Simulation summary

| compound | symmetry | system | measured | method | remark | result |
|---|---|---|---|---|---|---|
| tetragonal Ga2TeS | P4/mmm | - | - | r2SCAN meta-GGA | - | D(E) averaged from about 0.2 eV below to about 0.2 eV above EF 0.301 states/eV per atom; average Fermi velocity 9.743 10⁵ m/s |
| monoclinic cobalt indium gallium silicide (Co10In3Ga2Si) | Pm | - | - | DFT (PBE) | - | cell parameter a 5.138 Å; b lattice parameter 4.096 Å; c 10.10 Å; conventional unit cell angle β 103.1 deg |
| monoclinic tantalum niobium germanide (Ta8Nb2Ge5) | C2/m | - | - | DFT (PBEsol) | - | volume per atom 17.7 Å³ per atom |
| monoclinic ZrSiO4 | C2 | - | - | r2SCAN meta-GGA | - | electron band mass 0.67 mₑ |
| tetragonal scandium yttrium nitride (ScYN2) | P4/mmm | - | - | DFT (PBE) | without LO-TO splitting | highest optical phonon frequency at Γ 514 cm⁻¹ |
| hexagonal scandium gallium aluminum oxide (Sc2GaAlO6) | P-6m2 | uniaxially strained by -0.8% along [0001] | - | DFT (PBEsol) | - | electron band mass 0.54 mₑ |
| monoclinic As2Te3 | C2/m | uniaxially strained by +1.6% along [100] | unstrained As2Te3 (C2/m): electron mass 0.36 m_e (300 K) | DFT-LDA | doubtful: the gap is so narrow that the bands may be inverted | electron band mass 0.16 mₑ |
| Cu2CoSnTe4 | C2 | - | - | DFT (PBE) | - | total magnetic moment per atom 0.00 μB/atom |
| orthorhombic GeTiO3 | Amm2 | - | - | DFT (PBEsol) | - | calculated electronic band gap 2.05 eV |
| orthorhombic indium gallium aluminum phosphide (InGaAlP3) | Imm2 | - | - | rSCAN | - | hole conductivity effective mass (directional harmonic mean) 0.253 mₑ |
| trigonal Li2ZrF6 | - | - | - | DFT-LDA | doubtful | electron band mass 4.34 mₑ |
| beta-CoAl | - | at 20 GPa | - | r2SCAN meta-GGA | without LO-TO splitting | highest optical phonon frequency at Γ 402 cm⁻¹ |